Calculated properties

zinc-blende gallium monophosphide(110) slab, slab thickness = 5.8 Å / PBE+D3 / EA 5.0 eV [lab value: electron affinity 3.45 eV (single crystal, (110) face, cleaved surface, approximate preliminary value, photoemission)]
GeSiN2O(100) slab [No. 4], slab thickness = 4.8 Å / PBE+D3(BJ) / EA 4.2 eV
ScY2AlO6(11-20) slab [No. 187], slab thickness = 3.5 Å / HSEsol / EA 1.9 eV
rutile germanium(IV) oxide(110) slab, slab thickness = 9.4 Å / GGA-PBEsol / EA 6.4 eV